{"formula": "L12 Fe3Pt", "sg": "Pm-3m", "xc": "r2SCAN", "density of electronic states g(E) within roughly 0.4 eV on either side of the Fermi level [states/eV per atom]": 0.870, "spin polarization P close to the Fermi level [%]": -73.33, "maximum spin magnetic moment on a single atom [Bohr magnetons]": 3.106, "μ_orb of the most magnetic element [Bohr magnetons]": 0.067, "experiment": "ordered moment = 2.7 μB (Cu3Au type, for Fe, 4.2 K, atomically ordered)"}
{"formula": "RbNaTlBi", "case": "(11-20) slab, thickness: approx. 11 Å, indexing: ordered cell", "xc": "r2SCAN", "electron affinity χ [eV]": 2.2}
{"formula": "Mg4ZrZn5", "sg": "P4/mmm", "xc": "LDA (VWN)", "remark": "doubtful", "density of electronic states g(E) within roughly 0.2 eV on either side of the Fermi level [states/eV per atom]": 0.339}
{"formula": "V3C2", "sg": "Cmcm", "case": "(010) surface, 18.6 Å film", "xc": "r2SCAN+rVV10", "density of electronic states g(E) within roughly 0.2 eV on either side of the Fermi level [states/eV per atom]": 0.527}
{"formula": "Föppl-structure dilithium peroxide", "case": "Cu on the Li site (CuLi) (site 2 of 2), 2.78% Cu substitution", "xc": "r2SCAN", "a [angstrom]": 3.089, "lattice constant c [angstrom]": 7.877, "average distance from the impurity site to the 6 nearest atoms [angstrom]": 2.020, "relative change in volume per atom [%]": 2.723}
{"formula": "LaCu2P2", "sg": "I4/mmm", "case": "(100) surface, 5.8 Å film", "xc": "PBEsol", "density of electronic states g(E) within roughly 0.2 eV on either side of the Fermi level [states/eV per atom]": 0.472}
{"formula": "Mg2Hg5Te7", "sg": "Cm", "case": "neutral missing Mg atom (VMg) (site 2 of 2), 42 atoms per supercell", "xc": "LAK", "calculated E_LUMO − E_HOMO [eV]": 0.000}
{"formula": "Sr2Ag (110) surface", "sg": "C2/m", "case": "slab thickness = 12.0 Å", "xc": "HSE06", "density of electronic states g(E) within roughly 0.2 eV on either side of the Fermi level [states/eV per atom]": 0.649}
{"formula": "KPbF2Br", "sg": "Cmcm", "case": "(100) surface, 11.9 Å film", "xc": "PBEsol", "ionization potential (IP) [eV]": 6.2}
{"formula": "YAu4", "sg": "C2/m", "case": "Ag on the Au site (AgAu), 1 in every 24 substituted", "xc": "OFR2", "density of electronic states g(E) within roughly 0.4 eV on either side of the Fermi level [states/eV per atom]": 0.282}
{"formula": "Sr3Au2Sn", "sg": "P4/mmm", "case": "(101) surface, 7.2 Å film", "xc": "r2SCAN", "surface energy γ [J/m^2]": 0.7}
{"formula": "NaRuBi2O6 (001) surface", "sg": "P21/c", "case": "slab thickness = 8.0 Å", "xc": "HISS", "remark": "not the ground state", "magnetization M [μB per atom]": 0.3}
{"formula": "Mg2Sc2Zr", "case": "(001) slab, about 11 Å thick, orientation given in the ordered crystal's axes, with mercury in place of the outermost magnesium", "xc": "vdW-DF-cx", "electron work function [eV]": 2.3}
{"formula": "NaO2Cl", "sg": "C2/c", "case": "Se on the Cl site (SeCl), 1 in every 6 substituted", "xc": "revM06", "calculated width of the largest electronic gap close to E_F [eV]": 4.101, "calculated E_LUMO − E_HOMO [eV]": 4.101, "net magnetic moment of the simulation cell (spin only) [Bohr magnetons]": 1, "maximum spin magnetic moment on a single atom [Bohr magnetons]": 0.389}
{"formula": "HfZrTaSe6", "sg": "R3", "case": "nanosheet, 1 layer thick", "xc": "BEEF-vdW", "remark": "doubtful: it includes the strain energy of another functional's geometry", "enthalpy of formation [eV/atom]": -1.0}
{"formula": "hexagonal gallium monotelluride", "sg": "P63/mmc, #194", "case": "Au on the Te site, 1/16 substitution", "xc": "PET-OMat-S+D3(BJ) (machine-learned potential)", "ΔE_sub [eV]": 1.7}
{"formula": "RbAgS3 (001) surface", "sg": "C2/c", "case": "slab thickness = 7.0 Å", "xc": "r2SCAN", "surface energy γ [J/m^2]": 0.1}
{"formula": "YRh2B2C (100) surface", "sg": "I4/mmm", "case": "slab thickness = 3.7 Å", "xc": "PET-OMAD-S (machine-learned potential)", "surface energy γ [J/m^2]": 1.9}
{"formula": "dialuminum tritelluride", "sg": "R-3", "xc": "CAM-B3LYP", "calculated bandgap [eV]": 2.7, "experiment": "Al2Te3 (phase not stated): band gap = 2.4 eV"}
{"formula": "magnesium selenate", "sg": "I-4", "case": "S on the O site (SO), 1 in every 16 substituted", "xc": "HSE06", "calculated width of the largest electronic gap close to E_F [eV]": 4.786, "calculated E_LUMO − E_HOMO [eV]": 4.786}
{"formula": "ScAsTe", "sg": "P4/nmm", "case": "Si on the As site (SiAs), 1 in every 8 substituted", "xc": "BEEF-vdW", "remark": "doubtful: it includes the strain energy of another functional's geometry", "ΔE_sub [eV]": 0.6}
{"formula": "Ni5Si3", "sg": "P63/mcm", "xc": "r2SCAN", "density of electronic states g(E) within roughly 0.4 eV on either side of the Fermi level [states/eV per atom]": 0.353}
{"formula": "Sr5O4", "sg": "I4/m", "xc": "HSE06", "calculated minimum vertical band gap [eV]": 1.460, "harmonic average of the effective mass of holes over crystal directions [mₑ]": 0.595}
{"formula": "MoPt2Si3", "sg": "Pmc21", "case": "Ag substituting for Pt (10-fold site), 1 in 8", "xc": "PET-MAD-S 1.6 (machine-learned potential)", "ΔE_sub [eV]": 2.1}
{"formula": "NiCuSb2 (11-20) surface", "sg": "P-3m1", "case": "slab thickness = 4.0 Å", "xc": "r2SCAN", "mean nearest-neighbour distance [angstrom]": 2.467, "geometric slab thickness excluding atomic radii [angstrom]": 2.343, "minimum atomic pair distance r_min [angstrom]": 2.449}
{"formula": "Cu4Zn4Al (110) surface", "sg": "I4/mmm", "case": "slab thickness = 11.0 Å", "xc": "r2SCAN+D4", "remark": "doubtful", "density of electronic states g(E) within roughly 0.2 eV on either side of the Fermi level [states/eV per atom]": 0.256}
{"formula": "Y5IrZn4 (110) surface", "sg": "P4/mmm", "case": "slab thickness = 7.4 Å", "xc": "HSE12", "electron work function [eV]": 3.6}
{"formula": "Sr2Pt3AuSi4", "sg": "P-4m2", "case": "Li on the Au site (LiAu), 1 in every 4 substituted", "xc": "r2SCAN+rVV10", "ΔE_sub [eV]": 0.0}
{"formula": "BaAu2AgGa", "sg": "I-4m2", "case": "neutral missing Au atom (VAu), 25 atoms per supercell", "xc": "HSE06", "density of electronic states g(E) within roughly 0.4 eV on either side of the Fermi level [states/eV per atom]": 0.402}
{"formula": "AuGaS2", "sg": "R-3m", "xc": "HSE06", "calculated width of the largest electronic gap close to E_F [eV]": 1.547, "calculated E_LUMO − E_HOMO [eV]": 1.547}
{"formula": "ThPtIn", "sg": "P-62m", "xc": "HSE06", "density of electronic states g(E) within roughly 0.2 eV on either side of the Fermi level [states/eV per atom]": 0.326}
{"formula": "Ti5Cu (100) surface", "sg": "Cmmm", "case": "slab thickness = 6.0 Å", "xc": "HSE06", "electron work function [eV]": 3.8}